Computed values

compound, space group, functional, valence-band spin-splitting energy [meV], conduction-band spin splitting Δc [meV]
RbK(NH2)2, Pm, r²SCAN+SOC, 0.00, 0.00